Simulation summary

Task: estimate the r²SCAN+rVV10 result for CdZnSeS in Pna21.
Answer: net spin moment 0.00 μB/atom

Task: estimate the r²SCAN result for ScPd2Al in I4/mmm.
Answer: crystallographic density Dx 7.41 g/cm^3, ΔE vs. competing phases 22 meV per atom, E_coh 4.90 eV per atom and total density of states (TDOS) at EF 0.34 per eV per atom

Q: What does r²SCAN+rVV10 give for a (010) slab of YBi2ScO8 in P2/c (remark: about 1.6 eV less on a face of like energy)?
A: The semilocal EA is 6.71 eV and the E_vac − E_VBM (semilocal DFT) is 8.06 eV.

Task: estimate the HSE06 result for Pa2Sc6C7 in C2/m.
Answer: calculated energy gap 0.00 eV

Task: estimate the r²SCANh result for RbHfAsS in R3m.
Answer: calculated smallest direct gap 2.08 eV, calculated band-gap energy (incl. SOC) 1.07 eV, crystallographic density Dx 6.01 g/cm^3 and ΔE vs. competing phases 33 meV per atom

Task: estimate the r²SCAN result for Ir2TaO6 in P4_2/mnm.
Answer: modulus of rigidity 91 GPa and elastic modulus (E) 247 GPa

Q: What does r²SCAN, from the elastic constants give for LiCaLaWO6 in Pc?
A: The polycrystalline P-wave velocity VP is 5.19 km/s, the vt (polycrystal) is 2.88 km/s and the ΘD (elastic) is 411 K.

Q: What does r²SCAN give for a (130) slab of Nb4O5 in I4/m?
A: The workfunction is 2.95 eV.

Q: What does HSE06 give for Si2ON2 in R-3m?
A: The calculated energy gap is 5.51 eV.

Q: What does PBEsol give for ZrNbNi6 in Pmm2?
A: The crystallographic density Dx is 9.06 g/cm^3, the ΔE vs. competing phases is 27 meV per atom and the total density of states (TDOS) at EF is 0.60 per eV per atom.

Q: What does r²SCAN give for Re2O5F in P4/mmm?
A: The cell volume per atom is 13.5 A^3/atom.

Task: estimate the r²SCAN+rVV10 result for B5AsP4 in I-4.
Answer: cell volume per atom 12.0 A^3/atom